Computed values

ruthenium (0001) bearing a complete H adlayer in the fcc positions, C atom (in C16H40N4Ta, which has no bond to the surface; bonded to 3 H and C; one of 9 alike) of reacted Ta(NtBu)(NEt2)3 (turned into C16H40N4Ta (with H from the slab, with no bond to the surface)), coverage = 0.63/nm2; RPBE ΔSCF on r2SCAN+rVV10 geometries (remark: its lab check passed, but had no case like this; other products may be lower; the hole is probably overscreened in this small cell); C 1s core-level binding energy relative to EF (calibrated against one experimental peak) 285.54 eV
SiH2F2* dissociation to SiHF2* + H* at the (100) surface of rhodium; rev-vdW-DF2 (remark: this method missed its lab check; it probably has a faster way to split; no saddle was found on the path; a reactant or product has no intact minimum); E_max of the proposed path vs. gas-phase reactant -0.19 eV
Al- and P-codoped o-HfO2 (Pca2₁), Al at 3.12% and P at 3.12% of the cation sublattice, zero pressure, one Hf30AlPO64 SQS; r2SCAN+rVV10 (remark: a more distorted form of the stress-free polar phase is lower); mean static dielectric constant at fixed strain 21.9; εa at fixed strain (static, long axis) 18.6; low-frequency dielectric constant along [010], clamped cell 23.2; polar-axis (c) static dielectric constant, strain-clamped 24.0
amorphous InGaZnO4 with a surface OH density of 6.9 nm⁻², band of the Zr-Cl stretch of Cl bonded to Zr (one mode per cell) at the reacting site before the step O-ZrCl3* + H2O → O-ZrCl2(OH)* + HCl (earlier: ZrCl4 binds at O-H and loses Cl as HCl), supercell cross-section 1.2 nm²; r2SCAN+rVV10 (remark: one small patch, and a learned potential made the glass; other bonds also changed, which the equation doesn't show); average bond length for the stretching mode 2.349 Å; Cartesian harmonic force constant k coupling the two atoms along their bond 14.2 eV/Å²
ordered In0.25Al0.75As (No. 215), germanium-for-indium substitution, alloy with an ordered atomic arrangement; r2SCAN with HSE06 band edges (remark: a further charge may be stable; this method missed its lab check); maximum stable charge state 1 e; q_min (lowest stable charge state) 0.00 e
Q³ α-cristobalite SiO2(101) surface (4.9 SiOH nm⁻²), band of the bend of OH bonded to Si (mixed with the Si-O stretch of OH bonded to Si; motion of the slab's own bonds; 6 modes per cell) at the reacting site after the step O-SiMe3* + WF6 → O-WF5* + SiMe3F (earlier: SiMe3(NMe2) binds at O-H and loses NMe2 as HNMe2), supercell cross-section 1.6 nm²; r2SCAN+rVV10 (remark: such values missed their lab check in r2SCAN+rVV10; the product may have lower forms); minimum harmonic wavenumber among the band's modes 853 cm⁻¹; upper end of the band's harmonic frequency range 901 cm⁻¹; harmonic vibrational frequency for an electric field normal to the surface 900 cm⁻¹; ν̃_harm for in-plane polarised light 874 cm⁻¹
ZB InP, complex formed by a nitrogen-for-phosphorus substitution and hydrogen at an interstitial site, charge 0, C3v symmetry, local vibrational mode: the highest of 4, mainly a stretch of N-H; r2SCAN meta-GGA; mode kinetic energy fraction on the defect H 0.93; mode kinetic energy fraction on the defect N 0.07; angle of the mode eigenvector to a ⟨111⟩ axis at the defect's hydrogen atom 0 °
a single W adatom on Mo(110) with Ta in a quarter of its top layer; RPBE (remark: not checked against measurements; the added element's arrangement is assumed); Ed (hopping, easiest direction) 1.265 eV
amorphous indium zinc oxide with an atomic In:Zn ratio of 1:5, O atom (neighbours Zn at 1.92 Å (which has 4 O), Zn at 1.98 Å (4 O), Zn at 2.01 Å (4 O), In at 2.25 Å (5 O)), undefected host, quenched structure no. 1, broadening width 1 eV, energies corrected to reproduce the experimental peak in ZnO; r2SCAN with a full core hole (remark: such values missed their lab check; a learned potential made the glass); photon energy at which the O K-edge absorption cross section first reaches 0.25 Mb 531.81 eV; normalized first moment of the O K-edge XAS spectrum over 528–548 eV 538.40 eV; photon energy of the 1st of 2 absorption maxima at the oxygen K edge 534.9 eV; position of the 2nd of 2 oxygen K-edge absorption peaks 537.1 eV
H diffusion along the Σ3(112)[1-10] symmetric tilt GB in fcc Ir; r2SCAN meta-GGA (remark: this method missed its lab check); segregation energy relative to the most stable site in bulk Ir (negative = favourable) -0.70 eV
SiH4 adsorbed on Ni/Si-terminated NiSi(111) precovered with 6.9 Cl per nm², 1.16 nm² cell; rev-vdW-DF2; net atoms-in-molecules (AIM) charge of the adsorbate 0.11 e; work function shift upon adsorption -0.31 eV; highest-frequency harmonic mode of the adsorbate 2229 cm⁻¹
protolytic elimination of CH3CHCH2 from Pt(CH2CHCH2)2 + HI to form Pt(CH2CHCH2)I in the gas phase; ωB97M-V//ωB97X-D3(BJ) (remark: this method missed its lab check on transition metals' reaction enthalpies); enthalpy of reaction at 298 K -49.7 kJ/mol; Gibbs free energy of reaction at 100 °C and 1 bar -69.1 kJ/mol; Gibbs free energy of reaction at 200 °C and 1 bar -73.6 kJ/mol; Gibbs free energy of reaction at 300 °C and 1 bar -77.7 kJ/mol; Gibbs free energy of reaction at 400 °C and 1 bar -81.5 kJ/mol
anosovite-type Ta3N5, boron-for-nitrogen substitution, at the 4c site, 4-fold coordinated by tantalum (mean distance 2.14 Å), boron and nitrogen chemical potentials of -1.73 and -1.02 eV with the elements taken as zero; r2SCAN with HSE06 band edges (remark: a lower state may be missing; not checked against measurements); energy of formation for net charge +4 with the electron chemical potential at the VBM -3.41 eV
clean Ta(110) single-crystal surface, ordered monolayer of the thiol C11H22S (R-SH → RS* + ½ H2, R = undec-10-enyl), grafting density 5.21 molecules/nm², 2 per simulation cell; r2SCAN+rVV10 on rev-vdW-DF2 geometries (remark: this kind of calculation missed its lab check; such changes were mostly too negative); ΔΦ -2.39 eV
gas-phase protolysis MoO2(acac)2 + HN(CH3)2 → MoO2(N(CH3)2)(acac) + Hacac, Hacac: acetylacetone (enol), acac: acetylacetonate; ωB97M-V//ωB97X-D3(BJ) (remark: this method missed its lab check on transition metals' reaction enthalpies); enthalpy of reaction at 298 K 50.0 kJ/mol; Gibbs free energy of reaction at 100 °C and 1 bar 41.3 kJ/mol; Gibbs free energy of reaction at 200 °C and 1 bar 39.0 kJ/mol; Gibbs free energy of reaction at 300 °C and 1 bar 36.6 kJ/mol; Gibbs free energy of reaction at 400 °C and 1 bar 34.3 kJ/mol
m-HfO2(-111) chlorinated to 9.2 Cl per nm², ligand transfer Cl* + Htfac → tfac* + HCl (tfac = trifluoroacetylacetonate), which hands tfac to a top Hf atom (originally bonded to 4 O and 3 Cl), 1.31 nm^2 surface supercell; r2SCAN+rVV10 (remark: not checked against measurements; includes the strain of a crowded layer); adsorption energy E_ads prior to reaction, with negative values for exothermic adsorption -0.55 eV
the aqueous oxidation of the Si-Ge bond of SiH(OH)2-GeH3 (a cluster model of SiGe) by ClO⁻, 3 further explicit waters, etchant at 1 mol/L, multistep oxidation; PBE0-D3(BJ)/SMD//B3LYP-D4 (remark: this method missed its lab check; the change with temperature is unreliable; only the oxidant's O transfer was searched, and its Cl transfer may be much faster; ωB97M-V's barriers for Ge and SiGe are far above those from measured etch rates); decadic logarithm of the Eyring–Polanyi rate per bond in s⁻¹ at 80 °C with etchant at 1 mol dm⁻³ 5.8
3C-SiC (No. 216), tungsten-for-silicon substitution, 3C polytype, charge 0, spin 1, about Td symmetry, nucleus: Si with 4 C at 1.88 to 1.89 Å, 6.18 Å from the atom with the most spin, mean of 12 alike; DD-PBE0 on HSE06 geometries; spin density integrated over the atom's Voronoi cell 0.002 electrons
ZrC (Fm-3m), Sn on C's site; r2SCAN meta-GGA; Sn Bader charge -0.81 e; atomic magnetic moment of tin 0 μ_B; relaxation volume 20.1 Å^3; minimum Sn-Zr distance 2.61 Å; minimum Sn-C distance 3.36 Å
wurtzite ZnO, complex formed by a sodium-for-zinc substitution and an oxygen-site vacancy, charge 0, spin 1/2, about Cs symmetry, nucleus: O with 4 Zn at 1.93 to 2.01 Å, 3.24 Å from the atom with the most spin, mean of 2 alike; HSE06 hybrid DFT (remark: this charge is never the stable one); ¹⁷O isotropic hyperfine coupling constant -23.1 MHz; ¹⁷O dipolar hyperfine coupling T (A∥ = a_iso + 2T) -4.60 MHz; ¹⁷O quadrupole coupling constant -0.73 MHz; ηQ 0.12; spin density integrated over the atom's Voronoi cell 0.030 electrons; Ns↑ − Ns↓ in the atom's PAW sphere 0.003 electrons
interstitial O at the Σ9 (221)[1-10] symmetric tilt grain boundary in diamond-cubic Si, q = 0, boundary area per solute 1.33 nm²; DD-PBE0 (remark: not checked against measurements); E_seg at the most stable segregation site, relative to an interstitial site in bulk Si (negative if bound) -0.48 eV
elementary step SiH3Cl* → SiH3* + Cl* on the Co/Si-terminated CoSi(100) surface precovered by 3.2 Me-amd nm⁻², 1.56 nm² cell, Me-amd: N,N'-dimethylacetamidinate; harmonic transition-state theory on rev-vdW-DF2 (remark: this method missed its lab check on clean surfaces' barriers; the surface itself rearranges; the layer rearranges into a higher form than its reference, and a lower one may exist; it may split as it lands; the layer has a lower arrangement that the search missed); 200 °C forward rate constant, log10(k/s⁻¹) 6.9; 300 °C forward rate constant, log10(k/s⁻¹) 7.9; 400 °C forward rate constant, log10(k/s⁻¹) 8.7
SnS2-supported SnSSe layer (S-Sn-Se upward) in AbC BaC registry, stacking notation starts at the bottom, capitals mark anions, common in-plane lattice imposed on the layers; rev-vdW-DF2 (remark: not checked against measurements; sensitive to the choice of valence shells); E_tot − E_tot(AbC AcB stacking) -4.75 meV per unit cell; interlayer distance between facing atomic planes 2.891 Å
hexagonal La2O3, complex formed by a zirconium-for-lanthanum substitution and an oxygen-site vacancy, charge -2, spin 3/2, on the O site with 4 La at a mean 2.39 Å, about C3v symmetry, nucleus: O with 4 La at 2.35 to 2.43 Å, 2.39 Å from the atom with the most spin, mean of 6 alike; HSE06 hybrid DFT; ¹⁷O isotropic hyperfine coupling constant -0.49 MHz; ¹⁷O dipolar hyperfine coupling T (A∥ = a_iso + 2T) -0.64 MHz; ¹⁷O quadrupole coupling constant 0.59 MHz; ηQ 0.33; spin density integrated over the atom's Voronoi cell 0.047 electrons; p contribution to the site's PAW-sphere spin magnetisation 0.009 electrons